Calculations on Cu2Ti4SbP5 (#42) with r2SCAN+SOC (remark: doubtful) yield a mixing enthalpy with respect to P-4m2 CuTi2Sb3 and P-4m2 CuTi2P3 of 73.67 meV/atom.
With WC, we obtain for CuTi2SbP2 (#25) (remark: doubtful: it includes the strain energy of another functional's geometry) a mixing enthalpy with respect to P-4m2 CuTi2Sb3 and P-4m2 CuTi2P3 of 79.19 meV/atom.